Within PBEsol, a silver dopant on a gold site (Ag_Au) in tetragonal La₂Ni₄AuSb₃ in P4̄m2 (1/4 substitution) is found to have a substitution energy of 0.4 eV.